r2SCAN+U run on rhombohedral CsIn₂NpI₆ (R3) finished: shortest Np–I distance = 3.12 Å, shortest In–I distance = 3.39 Å, shortest Cs–I distance = 3.81 Å
DFT-r2SCAN run on monoclinic HfNb₂Mo₈ (C2/m) finished: Mo–Mo nearest-neighbor distance = 2.71 Å, shortest Nb–Mo distance = 2.72 Å, shortest Hf–Mo distance = 2.81 Å
DFT-r2SCAN run on tetragonal Zr₂NiAl₈ (P4/mmm) finished: shortest Ni–Al distance = 2.43 Å, Al–Al nearest-neighbor distance = 2.63 Å, shortest Zr–Al distance = 2.86 Å
DFT-r2SCAN run on orthorhombic MnInZrS₃ (Cmcm) finished: shortest Mn–S distance = 2.34 Å, shortest Zr–S distance = 2.61 Å, shortest In–S distance = 3.09 Å
DFT-r2SCAN run on tetragonal Sr₂CuAgN (P4/mmm) finished: shortest Cu–N distance = 1.88 Å, shortest Sr–N distance = 2.69 Å, shortest Sr–Ag distance = 3.28 Å
r2SCAN+rVV10 run on orthorhombic LaSc₂Te₄ (Cmcm) finished: shortest Sc–Te distance = 2.88 Å, shortest La–Te distance = 3.20 Å
r2SCAN+rVV10 run on monoclinic FrBaPSe₄ (P2₁/m) finished: shortest P–Se distance = 2.18 Å, shortest Ba–Se distance = 3.25 Å, shortest Fr–Se distance = 3.69 Å
DFT-r2SCAN run on Er(HSO₄)₃-II finished: shortest H–O distance = 0.99 Å, shortest S–O distance = 1.44 Å, shortest Er–O distance = 2.23 Å
DFT-r2SCAN run on cubic CaYCu₂ (Fm3̄m) finished: shortest Ca–Cu distance = 3.01 Å, shortest Y–Cu distance = 3.01 Å
r2SCAN+rVV10 run on triclinic C₁₇H₁₃BrClNO (P1̄) finished: shortest C–Br distance = 1.91 Å
DFT-r2SCAN run on Ag2PdF6 (P42/mnm) finished: shortest Pd–F distance = 1.95 Å, shortest Ag–F distance = 2.30 Å
r2SCAN+rVV10 run on monoclinic MnIn₂Se₂S₂ (C2) finished: shortest Mn–S distance = 2.41 Å, shortest In–S distance = 2.49 Å, shortest Mn–Se distance = 2.54 Å
DFT-r2SCAN run on tetragonal La₂Zn₃AlGe₄ (P4̄m2) finished: shortest Zn–Ge distance = 2.46 Å, shortest Al–Ge distance = 2.60 Å, shortest La–Ge distance = 3.25 Å
DFT-r2SCAN run on HfTiCoCu (F-43m) finished: shortest Hf–Co distance = 2.70 Å, shortest Ti–Co distance = 2.70 Å, shortest Ti–Cu distance = 2.70 Å
DFT-r2SCAN run on monoclinic V₂RhPt₈ (C2/m) finished: shortest V–Pt distance = 2.66 Å, shortest Rh–Pt distance = 2.75 Å
DFT-r2SCAN run on orthorhombic Sr₂Ag₅Sn₃ (Ibam) finished: shortest Ag–Sn distance = 2.69 Å, shortest Sr–Ag distance = 3.39 Å
DFT-r2SCAN run on orthorhombic Cr₅RhIr₆ (Immm) finished: shortest Cr–Ir distance = 2.64 Å, shortest Rh–Ir distance = 2.68 Å
r2SCAN+U+rVV10 run on rhombohedral CsWBr₆ (R3m) finished: shortest W–Br distance = 2.50 Å, shortest Cs–Br distance = 3.72 Å
DFT-r2SCAN run on monoclinic Pd₃Au₂Zn₄ (C2/m) finished: shortest Pd–Zn distance = 2.57 Å, Zn–Zn nearest-neighbor distance = 2.57 Å, shortest Au–Zn distance = 2.67 Å
r2SCAN+rVV10 run on orthorhombic NbAsSe₃ (Pnma) finished: shortest As–Se distance = 2.42 Å, shortest Nb–Se distance = 2.59 Å
DFT-r2SCAN run on Ba4Sn9Bi3 (P63/mmc) finished: Sn–Sn nearest-neighbor distance = 3.00 Å, shortest Sn–Bi distance = 3.41 Å, shortest Ba–Sn distance = 3.60 Å, shortest Ba–Bi distance = 3.70 Å
DFT-r2SCAN run on La4Cu2ZnMoO12 (C2/m) finished: shortest Mo–O distance = 1.80 Å, shortest Zn–O distance = 1.83 Å, shortest Cu–O distance = 1.84 Å, shortest La–O distance = 2.41 Å
DFT-r2SCAN run on CrNi4Zn3 (P4/mmm) finished: shortest Ni–Zn distance = 2.49 Å, shortest Cr–Ni distance = 2.54 Å
DFT-r2SCAN run on CaRh6Sb3As (P-6m2) finished: shortest Rh–As distance = 2.54 Å, shortest Rh–Sb distance = 2.58 Å, shortest Ca–Sb distance = 3.14 Å